According to r2SCAN meta-GGA, B9GeAl2Sb12 (No. 156) (middle pair) (remark: doubtful: it includes the strain energy of another functional's geometry) has an E_int of the pair (< 0 for attraction) of -0.904 eV. According to PW91, GaSn7Ge8 (No. 8) (close dopant pair) (remark: doubtful: it includes the strain energy of another functional's geometry) has an E_int of the pair (< 0 for attraction) of 0.283 eV.